{"formula": "single Nb atom adsorbed on monolayer MoTe2", "case": "unreacted with the surface", "xc": "r2SCAN+rVV10", "remark": "this method missed its lab check; rests on an intact structure that is metastable against reacting with the surface", "energy gain on adsorption of an isolated atom, E(slab) + E(free atom) − E(adatom/slab) [eV]": 2.15}
{"formula": "monoclinic HfO2", "sg": "P21/c", "case": "Ba on Hf's site next to Sr on Hf's site, charge -2, on the O site with 3 Hf at 2.04 to 2.14 Å, atom: O with 1 O at 1.48 Å, 1 Hf at 2.09 Å, 1 Ba at 2.62 Å and 1 Sr at 2.88 Å, part of the defect", "xc": "r2SCAN ΔSCF", "remark": "such values missed their lab check", "O 1s BE shift referenced to the mean over O sites in the pristine host [eV]": 1.89, "O 1s BE shift due to initial-state effects, relative to the pristine bulk value averaged over O sites [eV]": 1.91, "final-state term of the O 1s CLS (referenced to the mean of all O sites in the defect-free bulk) [eV]": -0.02}
{"formula": "bare Rh(111) surface", "case": "ordered monolayer of the alcohol C18H38O (R-OH → RO* + ½ H2, R = octadecyl), 5.36 molecules per nm², 1 per cell", "xc": "BEEF-vdW on rev-vdW-DF2 geometries", "remark": "this kind of calculation missed its lab check; such changes were mostly too negative", "work function difference (coated minus uncoated) [eV]": -1.46}
{"formula": "Sn-doped InN (P63mc, 2.78% of In sites substituted, 8.9×10²⁰ cm⁻³)", "case": "periodic array of neutral dopants, at the undoped r2SCAN lattice, no spin-orbit coupling", "xc": "LAK on r2SCAN geometries", "remark": "the same calculation in HSE06 missed its lab check", "optical band gap widening of the undoped host with the same number of electrons in the rigid-band model [eV]": 1.673, "rigid-band electron optical effective mass of the undoped host at equal carrier density [m_0]": 0.413, "unscreened Drude plasma frequency of the pure host with equivalent rigid-band electron doping [eV]": 1.72}
{"formula": "gaseous Ni(CO)(PH3)", "case": "name: carbonyl(phosphine)nickel", "xc": "binary-encounter-Bethe (BEB) theory on G0W0 levels//ωB97X-D3(BJ)", "remark": "not checked against measurements", "electron-impact ionization rate constant (Maxwellian EEDF, Te = 2 eV) [m³/s]": 1.2e-15, "electron-impact ionization rate constant (Maxwellian EEDF, Te = 3 eV) [m³/s]": 5.6e-15, "electron-impact ionization rate constant (Maxwellian EEDF, Te = 5 eV) [m³/s]": 2.5e-14, "electron-impact ionization rate constant (Maxwellian EEDF, Te = 10 eV) [m³/s]": 1e-13}
{"formula": "β-Ga2O3", "sg": "C2/m", "case": "Si on Ga's site next to Zn on Ga's site, charge +1, at a 4-fold site of Ga, C1 symmetry, local vibrational mode: the 4th highest of 4, mostly of atoms other than the defect's Si", "xc": "r2SCAN", "remark": "its lab check passed, but had no case like this; may lie within the host's longitudinal optical band", "harmonic frequency [1/cm]": 820, "harmonic wavenumber for ²⁸Si → ³⁰Si isotopic substitution at the Si atom of the defect [1/cm]": 818}
{"formula": "clean β-Si3N4(0001) surface", "case": "C atom (bonded to 3 H and C; 2.0 Å above the adsorbate-free surface's top heavy atom; one of 7 alike) of intact adsorbed Ti(OiPr)4, coverage 0.67 per nm²", "xc": "r2SCAN ΔSCF on r2SCAN+rVV10 geometries", "remark": "not checked against measurements; the surface is metastable, as it has a lower form", "core-level C 1s binding-energy shift (relative to C bonded to 3 H and C in gaseous Ti(OiPr)4) [eV]": 0.37, "initial-state part of the C 1s shift (relative to C bonded to 3 H and C in gaseous Ti(OiPr)4) [eV]": 1.68, "final-state (screening) part of the C 1s shift (relative to C bonded to 3 H and C in gaseous Ti(OiPr)4) [eV]": -1.31}
{"formula": "cubic yttria", "case": "Ge–H defect pair (Ge_Y–H_i), charge -1, spin 1/2, on the Y site with 6 O at a mean 2.28 Å, about C1 symmetry, nucleus: O with 3 Y at 2.17 to 2.24 Å, 3.18 Å from the atom with the most spin", "xc": "HSE06", "remark": "this charge is never the stable one", "isotropic hyperfine parameter a for ¹⁷O [MHz]": -9.76, "uniaxial hyperfine constant b of the oxygen-17 nucleus (A∥ = a + 2b) [MHz]": -2.71, "quadrupolar coupling constant χ of oxygen-17 [MHz]": 0.77, "asymmetry parameter of the electric-field-gradient (EFG) tensor": 0.83, "integrated spin magnetization in the atom's Voronoi volume [electrons]": 0.020, "PAW-sphere s spin population of the atom [electrons]": 0.001}
{"formula": "CH2OH adsorbed on Mo(321) already carrying 7.2 Cl adatoms per square nanometre", "case": "1.11 nm² cell", "xc": "optB88-vdW//rev-vdW-DF2", "remark": "the same calculation in rev-vdW-DF2 missed its lab check on clean surfaces", "E_f [CH4(g)/H2O(g)/H2(g) reference] [eV]": 0.89, "change in E_ads with respect to the pristine surface (positive = less strongly bound) [eV]": 0.60}
{"formula": "anatase TiO2 with 2 In for Ti and 1 W for Ti in 16 formula units", "case": "lowest arrangement found, stress-free", "xc": "r2SCAN+rVV10", "remark": "this method missed its lab check; the rutile cell can't hold a distortion that may lower it; these methods wrongly put other TiO2 phases below rutile", "total energy with respect to the rutile phase [meV per formula unit]": 33.7}
{"formula": "silyl-transfer reaction CrO2Cl2 + SiHCl3 → CrO2(SiCl3)Cl + HCl in the gas phase", "xc": "ωB97X-D3(BJ)", "first reactant's reacting Cr–Cl bond length [Å]": 2.11, "MBO(Cr–Cl) for the reacting bond in the first reactant": 1.05, "Hirshfeld charge of Cr in the first reactant [e]": 0.70, "bond distance d(H–Si) (reactant 2, reacting bond) [Å]": 1.47, "Mayer bond order (MBO) of the reactive H–Si bond in the second reactant": 0.94}
{"formula": "elementary step CH3OH* ⟶ CH3O* + H* on an Ir(111) surface precovered with hexafluoroacetylacetonate at 1.9 nm⁻²", "case": "1.61 nm² cell, hfac: hexafluoroacetylacetonate", "xc": "harmonic transition-state theory on optB88-vdW//rev-vdW-DF2", "remark": "the same calculation in rev-vdW-DF2 missed its lab check on clean surfaces' barriers; the barrier may be too high, as the path starts above the reactants' lowest state", "base-10 logarithm of the forward reaction rate constant in s⁻¹ at 200 °C": 3.0, "base-10 logarithm of the forward reaction rate constant in s⁻¹ at 300 °C": 4.7, "base-10 logarithm of the forward reaction rate constant in s⁻¹ at 400 °C": 5.9, "log10(k_rev/s⁻¹) at 300 °C, per site at unit coverages": 7.1}
{"formula": "amorphous gallium-zinc oxide (5:1 Ga:Zn)", "case": "O atom (bonded to 2 Ga and 1 Zn; 2.88 Å from the defect) at an O vacancy with two H 2.7 and 4.2 Å away (charge +2; as one H on metal and a hydroxyl; the missing O was bonded to 3 Ga; the metals nearest to the vacant site are Ga at 2.0 Å, Ga at 2.1 Å, Ga at 2.4 Å, Ga at 2.8 Å and Ga at 3.4 Å)", "xc": "r2SCAN", "remark": "not checked against measurements; a learned potential made the glass; without the cell's charged background, about 0.2 eV higher per unit of positive charge; with the core hole its sign may differ", "O 1s binding energy shift without final-state effects, relative to the O average in the defect-free film [eV]": -0.56, "defect-induced initial-state shift in the O 1s binding energy of the same atom [eV]": -0.24}
{"formula": "ZnO, layered hexagonal, buckling suppressed by constraint, Sc dopant on 8.33% and compensating V_cation on 4.17% of cation sites", "case": "stress-free, one quasi-random Zn42Sc4O48 cell", "xc": "LDA", "remark": "not checked against measurements", "total energy relative to the wurtzite structure [meV per formula unit]": 64.2}
{"formula": "CuAl2", "sg": "I4/mcm", "case": "randomly placed Ge atoms on Al sites, 11.9 per 100 lattice sites, or 18% of the Al sites, atoms at rest, averaged over directions", "xc": "LDA + Kubo-Greenwood on PBEsol geometries", "electrical resistivity in the T → 0 limit [μΩ·cm]": 13.1, "residual resistivity per unit defect concentration [μΩ cm per % of sites]": 1.1}
{"formula": "amorphous In-Zn oxide (In:Zn = 5:1)", "case": "O atom (bonded to 3 In and 1 Zn at 2.00 to 2.23 Å), defect-free, quenched sample 3", "xc": "r2SCAN", "remark": "such values missed their lab check; a learned potential made the glass", "¹⁷O quadrupolar coupling constant C_Q [MHz]": -3.03, "EFG tensor asymmetry": 0.35}
{"formula": "bare Cu(111)", "case": "C atom (in C4H12N2Ti; bonded to 3 H and N; C-N 1.44 Å; one of 3 alike) of the adsorbed product of the step Ti(NMe2)3* → Ti(NMe2)2* + NMe2* (earlier: Ti(NMe2)4 dissociates at its bond to NMe2), coverage 1.14 per nm²", "xc": "r2SCAN+rVV10", "remark": "the product may have lower forms", "C-H bond length (min) [Å]": 1.09, "longest C-H bond distance [Å]": 1.10, "height above the topmost non-hydrogen atom of the adsorbate-free surface [Å]": 3.3}
{"formula": "(10-10) surface of AlN with one NH2 group bonded to each outermost aluminum and one hydrogen atom to each outermost nitrogen", "case": "band of the bend of NH bonded to three Al (the highest in wavenumber of 3 such; one mode per cell) at the reacting site after the step N-H* + N-Hf(NH2)3* → (N)2Hf(NH2)2* + NH3 (earlier: HfCl4 binds at N-H and loses Cl as HCl, then NH3 replaces the grafted group's Cl with NH2, releasing HCl (three times)), 0.9 nm² cell", "xc": "PBEsol", "remark": "the product may have lower forms", "harmonic vibrational frequency [1/cm]": 1071}
{"formula": "In-Ga-Zn oxide (amorphous, 2:1:1 metal atomic ratio)", "case": "Ga atom (bonded to 5 O; 2.54 Å from the defect) at interstitial H (charge -1; as a hydroxyl; nearest metals In at 2.4 Å, Ga at 2.5 Å, In at 2.8 Å, In at 2.8 Å and In at 3.2 Å)", "xc": "r2SCAN", "remark": "not checked against measurements; a learned potential made the glass; it may ionize in a larger cell; metals trap two of the electrons, and in HSE06 such forms are almost never as stable as charge +1; includes a lasting rearrangement of the glass; without the cell's charged background, about 0.2 eV higher per unit of positive charge; with the core hole its sign may differ", "Ga 1s binding energy shift without final-state effects, relative to the Ga average in the defect-free film [eV]": 0.17, "defect-induced initial-state shift in the Ga 1s binding energy of the same atom [eV]": -0.14}
{"formula": "zinc-blende aluminum antimonide", "case": "Al-site Ge (Ge_Al), charge -1, Ge relaxed off the site, like an interstitial beside a vacancy, no free-carrier scattering, 1e20 defects/cm³", "xc": "PBEsol (partly with r2SCAN force constants) + T-matrix and Boltzmann transport", "remark": "the same calculation in r2SCAN missed its lab check on dopants that give free carriers; the defect's scattering is probably a little low; from a small supercell, whose images affect the defect strongly", "thermal conductivity (lattice part, 200 K) [W m⁻¹ K⁻¹]": 20.6, "thermal conductivity (lattice part, 400 K) [W m⁻¹ K⁻¹]": 12.2, "thermal conductivity (lattice part, 600 K) [W m⁻¹ K⁻¹]": 8.88}
{"formula": "strontium and molybdenum co-doped HfO2, monoclinic P21/c polymorph, 3.12% and 3.12% of cation sites respectively", "case": "stress-free, one quasi-random Hf30SrMoO64 cell", "xc": "r2SCAN+rVV10", "Sr effective coordination number": 6.7, "mean bond distance of Sr to its bonded neighbours [Å]": 2.363, "Hf effective coordination number": 6.7, "mean bond distance of Hf to its bonded neighbours [Å]": 2.126, "Mo effective coordination number": 6.0, "mean bond distance of Mo to its bonded neighbours [Å]": 1.963}
{"formula": "corundum (aluminum oxide)", "case": "C–C defect pair (C_O–C_O), charge +1, spin 1/2, about C1 symmetry", "xc": "HSE06", "total aluminum spin population [electrons]": 0.25, "total carbon spin population [electrons]": 0.62, "total oxygen spin population [electrons]": 0.13}
{"formula": "In-Ga-Zn oxide (amorphous, 4:1:1 metal atomic ratio)", "case": "O atom (bonded to 3 In and 1 Zn at 2.06 to 2.24 Å), defect-free, quenched sample 7", "xc": "r2SCAN", "remark": "such values missed their lab check; a learned potential made the glass", "¹⁷O quadrupolar coupling constant C_Q [MHz]": -2.89, "EFG tensor asymmetry": 0.42}
{"formula": "interstitial B at the coincidence interface of B20 CoSi(001) with O-terminated α-quartz SiO2(0001)", "case": "one solute atom per 1.54 nm², matched at 8:7 surface cells, rotated by 0°, SiO2 strained by 2.9% and 1.8%", "xc": "PBEsol", "remark": "the same calculation in r2SCAN missed its lab check; an idealized interface, with no sites tried inside the SiO2; the partner has distorted; the host has moments that may be an artifact; the interface was relaxed in a higher electronic state; the conductor would break within itself first; the fracture surfaces are metastable; the bare oxygen-rich face may have a lower form", "Rice-Wang change in work of separation per solute atom, solute on the CoSi fracture surface (negative if embrittling) [eV]": 0.42}
{"formula": "decomposition of Si3H8* to SiH3SiH2* + SiH3* on C54-structured TiSi2(111) with Si termination and a precoverage of 1.7 C6H6/nm²", "case": "1.82 nm² cell", "xc": "harmonic transition-state theory on r2SCAN+rVV10//rev-vdW-DF2", "remark": "the same calculation in rev-vdW-DF2 missed its lab check on clean surfaces' barriers", "log10(k_rev/s⁻¹) at 300 °C, per site at unit coverages": 1.7, "log10 of the unblocked reaction probability per gas-surface encounter at 300 °C (no blocking by the layer)": -5.9}
{"formula": "amorphous gallium-zinc oxide (1:1 Ga:Zn)", "case": "O atom (bonded to 2 Ga and 1 Zn; 3.21 Å from the defect) at interstitial H (charge -1; as H on metal; nearest metals Zn at 1.6 Å, Zn at 1.8 Å, Ga at 2.9 Å, Zn at 3.2 Å and Zn at 3.3 Å)", "xc": "HSE06 on r2SCAN geometries", "remark": "such values missed their lab check; a learned potential made the glass; usually not the lowest form at this charge", "¹⁷O quadrupolar coupling constant C_Q [MHz]": 5.59}
{"formula": "a (111) superlattice of perovskite CaTiO3 and CaZrO3", "case": "2 and 2 cation planes in turn, stress-free, space group Pc", "xc": "HSE06 on r2SCAN+rVV10 geometries", "remark": "not checked against measurements", "calculated E_gap [eV]": 4.44}
{"formula": "α-AlF3(01-12) at its sixfold site", "case": "reaction AlBr2* + F* → Al vacancy + AlFBr2(g) at a top Al atom (originally bonded to 6 F), 1.92 nm² cell", "xc": "HSE06-D3(BJ)//r2SCAN+rVV10", "remark": "not checked against measurements; a state may be metastable", "ΔE_des of the etch product [eV]": 4.57}
{"formula": "gas-phase proton-transfer reaction SiF(NH2)3 + NH3 → Si(NH2)4 + HF", "xc": "transition-state theory with Eckart tunneling on r2SCAN-D4//ωB97X-D3(BJ)", "remark": "the same calculation in ωB97M-V missed its lab check on rates; part of the path wasn't followed, so the barrier may be higher", "decadic logarithm of the reaction rate constant in cm³ per molecule per second at 100 °C in the high-pressure limit": -27.3, "decadic logarithm of the reaction rate constant in cm³ per molecule per second at 200 °C in the high-pressure limit": -24.6, "decadic logarithm of the reaction rate constant in cm³ per molecule per second at 300 °C in the high-pressure limit": -22.8, "decadic logarithm of the reaction rate constant in cm³ per molecule per second at 400 °C in the high-pressure limit": -21.5}
{"formula": "4H-silicon carbide", "sg": "P63mc", "case": "C-site Sc (Sc_C), 4H polytype, hexagonal (h) C site, charge +3, 2 unpaired electrons, Sc relaxed off the site, like an interstitial beside a vacancy, no free-carrier scattering, 1e20 defects/cm³, averaged over directions", "xc": "HSE06 (partly with r2SCAN force constants) + T-matrix and Boltzmann transport", "remark": "the same calculation in r2SCAN missed its lab check on dopants that give free carriers; the defect's scattering is probably a little low; leaves out scattering by the defect's spin or reorientation; from a small supercell, whose images affect the defect strongly", "LTC at 300 K with a 20 nm boundary MFP [W m⁻¹ K⁻¹]": 20.8, "LTC at 300 K with a 100 nm boundary MFP [W m⁻¹ K⁻¹]": 37.9, "LTC at 300 K with a 1000 nm boundary MFP [W m⁻¹ K⁻¹]": 62.1}
{"formula": "α-cristobalite SiO2(101) slab bearing 4.9 single silanols (≡Si-OH) per square nanometer of surface", "case": "band of the bend of CH bonded to two C and Mg (the 4th highest in wavenumber of 4 such; 3 modes per cell) at the reacting site after the step O-SiMe3* + MgCp2 → O-Mg(C5H5)* + Si(C5H5)Me3 (earlier: SiMe3(NMe2) binds at O-H and loses NMe2 as HNMe2), 1.6 nm² cell", "xc": "PBEsol", "remark": "such values missed their lab check in r2SCAN+rVV10; the product may have lower forms", "intensity-weighted centroid of the harmonic frequencies [1/cm]": 761}
{"formula": "aqueous cleavage of the Si-O bond of SiF-O at a bridgehead of the cage Si(OSiH2O)3SiH (a cluster model of SiO2) by HF", "case": "3 further explicit waters, etchant at 1 mol/L, associative path", "xc": "ωB97M-V/SMD//B3LYP-D4", "remark": "this method missed its lab check", "gas-phase electronic component of the free-energy barrier at 25 °C [kJ mol⁻¹]": 33.1, "ΔΔG‡_solv (continuum model, 25 °C) [kJ mol⁻¹]": -34.4, "vibrational zero-point term in the activation Gibbs energy at T = 25 °C [kJ mol⁻¹]": 2.5, "thermal enthalpy contribution to the Gibbs free energy of activation at 25 °C [kJ mol⁻¹]": 0.0, "entropic contribution (−TΔS‡) to the Gibbs free energy of activation at 25 °C [kJ mol⁻¹]": 54.5}